Crystal  Space group  Theory  Remark  Theoretical energy gap [eV]
monoclinic ErLuCl6  C2/c  HSE06 hybrid DFT  4f levels left out  6.1